Compound, Space group, System, Functional, Remark, ΔE_f [eV per atom]
orthorhombic ordered Si0.5Ge0.5, Pmm2, -, rVV10, doubtful: it includes the strain energy of another functional's geometry, 0.04
orthorhombic intermetallic Cu2Ag4GaSn, Amm2, -, r2SCAN meta-GGA, -, 0.08
Zr2Ti2GaAl3, P2/m, -, r2SCAN meta-GGA, -, -0.45
M'-type lutetium tantalate, -, -, DFT (PBE), doubtful: it includes the strain energy of another functional's geometry, -3.28
paraguanajuatite (bismuth(III) selenide), -, "two-dimensional crystal, 1 layer", rSCAN, doubtful: it includes the strain energy of another functional's geometry, -0.41
trigonal calcium aluminum silicide CaAl2Si2, P-3m1, -, r2SCAN meta-GGA, doubtful: it includes the strain energy of another functional's geometry, -0.36
Cs2Tl2BrCl5, I4mm, -, MACE-MPA-0 (machine-learned potential), -, -1.42
trigonal ordered PtSSe0.5Te0.5, P3m1, -, PET-MAD-S 1.6 (machine-learned potential), doubtful: it includes the strain energy of another functional's geometry, -0.37